First-principles data

Compound; Case; Theory; Remark; ⁵⁷Fe principal HFCC (least of the three by magnitude) [MHz]; Principal component of the ⁵⁷Fe hyperfine tensor (second largest in magnitude) [MHz]; ⁵⁷Fe HFC tensor eigenvalue of greatest magnitude [MHz]; Core contribution to A_iso(⁵⁷Fe) [MHz]
wurtzite gallium nitride; Zn(Ga)–Fe(Ga) pair, charge -1, spin 5/2, about Cs symmetry, nucleus: Fe with 4 N at 1.92 to 1.98 Å, part of the defect and with the most spin; HSE06; "transition-metal guests' couplings missed their lab check; the orbital term is left out, and may be large"; -15.1; -15.1; -15.5; -27.2